formula  space group  system  theory  remark  result
Li4CrH4O  I4/m  -  DFT-r2SCAN  -  maximum magnetic moment on an individual atom 1.47 Bohr magnetons; net magnetization 0.00 T; energy of the lowest non-ferromagnetic order relative to the ferromagnetic state -142 meV per magnetic atom
BaRuO4  Cc  -  DFT-r2SCAN  -  net magnetic moment μ 0.00 μB/atom
CuFe2S4Tl  Cm, No. 8  -  a study of an altermagnet's splitting in HSE06 (with r²SCAN's k-mesh correction)  from a coarse k-mesh  HSE06-calculated average altermagnetic (AM) splitting of opposite-spin bands 0.097 eV
Cs2Se4Zn3  Ibam, No. 72  -  DFT-PBE  -  net magnetic moment μ 0.00 μB/atom
Ba3Li4Sn8  C2/m, No. 12  -  DFT-r2SCAN  -  volume 28.5 A^3/atom
BHgKO3  P21/m, No. 11  -  DFT-r2SCAN  -  enthalpy of formation -1.71 eV per atom
AuPS4  Ibam  -  DFT-r2SCAN  -  density ρ 3.46 g/cc; E_coh per atom 3.32 eV per atom
BFLi2O2  Pmc21, No. 26  wavelength: 1064  at 1064 nm, r²SCAN carried to HSE06's gap by Miller's rule  -  maximum phase-matched effective nonlinear coefficient at 1064 nm 0.55 pm/V; nonlinear optical figure of merit d²/n³ for phase matching at 1064 nm 0.09 pm²/V²; Kurtz–Perry effective NLO coefficient d_KP at a fundamental wavelength of 1064 nm 0.40 pm/V; maximum second-order NLO coefficient d with the second harmonic co-polarized with the 1064 nm pump 0.62 pm/V
Li3Si  Cm  -  DFT-PBE  -  volume 16.0 A^3/atom
Tl2AlF5  P4/mmm  -  DFT-r2SCAN  -  density ρ 6.06 g/cc; E_coh per atom 4.44 eV per atom
AuI3Rb  C2/m, No. 12  -  DFT-HSE06  -  calculated E_g (direct) 0.94 eV
AuMn2Te4Tl  Imma, No. 74  -  r²SCAN+rVV10  -  density ρ 7.99 g/cc; E_coh per atom 3.18 eV per atom; DOS at E_F 0.301 per eV per atom
L12 Pt3Ti  Pm-3m, No. 221  -  DFT-PBE  -  modulus of elasticity in shear 111 GPa; Young's modulus E 288 GPa
F7Lu2Rb  Cmmm, No. 65  -  DFT-PBE  -  calculated bandgap 6.24 eV
ClCs2F5In2  I4mm, No. 107  -  r²SCAN+rVV10  -  volume 22.5 A^3/atom
manganese(III) arsenate (MnAsO4)  P-1, No. 2  element: Mg  derived from the filling of voids (a learned potential's choice of filling)  -  Mg intercalation capacity 130 mAh/g
CCl2Yb2  P-3m1, No. 164  -  DFT-r2SCAN  -  enthalpy of formation -1.50 eV per atom
caesium lithium molybdate (CsLiMoO4)  F-43m, No. 216  -  DFT-r2SCAN  -  volume 22.3 A^3/atom
cotunnite-type plumbous fluoride  -  gap: HSE06, wavelength: 589, thickness: 500  PBE with spin-orbit coupling, by independent particles and with the shift to HSE06's gap, at long wavelengths  -  static refractive index (independent-particle approximation with spin-orbit coupling) 1.94; Δn(ω→0) (IPA+SOC) 0.019
ThPb  P213  -  DFT-r2SCAN  -  maximum magnetic moment on an individual atom 0.20 Bohr magnetons; net magnetization 0.07 T; absolute spin polarisation at the Fermi level 3 %; energy of the lowest non-ferromagnetic order relative to the ferromagnetic state 9 meV per magnetic atom
thallium indium sulfide (TlInS2)  Fd-3m, No. 227  -  r²SCAN+rVV10  -  B 62 GPa; modulus of elasticity in shear 24 GPa; Young's modulus E 64 GPa
Li4CrN3  Cmce  -  the RPA on formation and cohesion (on PBEsol's orbitals)  -  RPA atomization energy per atom 3.68 eV per atom; RPA-calculated E_form -0.68 eV per atom
AgLiTe  P4/nmm, No. 129  -  HSEsol  -  volume 21.4 A^3/atom
BaCl6LuNa  R3, No. 146  -  DFT-PBE  -  enthalpy of formation -2.28 eV per atom